Calculated properties

| Formula | Space group | System | Functional | Electron affinity [eV] | measured |
|---|---|---|---|---|---|
| wurtzite GaAs (11-20) surface | P63mc | 12.0 Å thick film | HSE06@PBE | 3.65 | GaAs (cubic, F-43m): electron affinity = 4.07 eV |
| NaI | Fm-3m | (110) surface, 4.5 Å film | PBE+D3(BJ) | 2.33 | NaI (Fm-3m): electron affinity = 1.5 eV |
| Hf2ZrS2Se4 | - | sheet | PW91 | 5.18 | - |
| Al3Ga2As5 (11-20) surface | Cm | 8.0 Å thick film | HSE | 3.88 | - |